First-principles data

At the LDA level, the (100) face of tetragonal AgCd2GaSe4 (space group I-42m) (slab thickness = 15.0 Å) shows an electron affinity of 5.3 eV.
At the PBEsol level, the (11-20) surface of MgPbSSe (space group P-6m2) (4.0 Å film) shows a computed band gap of 2.0 eV.
According to r2SCAN, a Cu-for-Mg substitution in tetragonal ordered Mg0.5Zn0.5S (space group P-4m2) (1 in every 8 substituted) has a lattice constant a of 3.871 Å, a lattice constant c of 5.550 Å, a mean distance from the doped site to its 4 nearest neighbours of 2.308 Å and a change in volume per atom of -1.442 %.
According to r2SCAN, tetragonal AsMgPPd5Y (space group P4mm) has a bulk modulus of 137 GPa.
According to HSE06, the (11-20) surface of Ge2STe (space group R3m) (8.0 Å film) has a computed smallest direct gap of 1.265 eV.
According to r2SCAN, trigonal Ca6PtRh (space group P-31c) has a density of states within about 0.4 eV of the Fermi level of 0.536 states/eV per atom.
At the r²SCAN+SOC level, the (001) face of tetragonal AuBr4Cs5 (space group I4/mmm) (slab thickness = 18.0 Å) (remark: doubtful: it includes the strain energy of another functional's geometry) shows a surface energy of 0.1 J/m2.
At the r2SCAN level, the (010) face of monoclinic FrO4Rb (space group C2/m) (slab thickness = 4.3 Å) shows a work function of 3.6 eV.
At the HSE06 level, a vanadium-for-Se substitution (site 2 of 2) in gamma-gallium selenide (space group R3m) (1 in every 14 substituted) (remark: doubtful: it includes the strain energy of another functional's geometry) shows a substitution energy of 3.5 eV.
At the HSE06 level, a neutral vacant Cu site (14-fold site) in tetragonal Cu4Mg5Rh (space group P4/mmm) (relative to the pure elements, supercell of 40 atoms) (remark: doubtful: it includes the strain energy of another functional's geometry) shows a formation energy of 0.6 eV.
According to PBEsol, a neutral Ga vacancy (next to 1 As and 3 P) in Ga4P3As (space group P2221) (32-atom cell, from the pure elements) has a formation energy of 3.8 eV.
According to r²SCAN+D3(BJ)-ATM, a 2D slab of monoclinic S8Sn2TaTi (space group P2/m) (3L) has a cleavage energy of 0.3 J/m2.
At the WC level, trigonal Br6Cs2MnSr (space group P-3m1) shows a largest spin moment on one atom of 4.508 μB.
According to HSE06, a Bi-for-As substitution in orthorhombic silver thioarsenate (space group Pmn21) (doped with 12.5% bismuth) has a computed widest gap near the Fermi level of 1.203 eV and a computed gap between filled and empty levels of 1.203 eV.
At the r2SCAN level, a neutral vacant Sr site in tetragonal AgPt3Sn4Sr2 (space group P-4m2) (30-atom supercell) shows a density of states within about 0.4 eV of the Fermi level of 0.454 states/eV per atom.
At the SevenNet-0 (machine-learned potential) level, GaAl4P4As (space group Imm2) shows a bulk modulus of 83 GPa.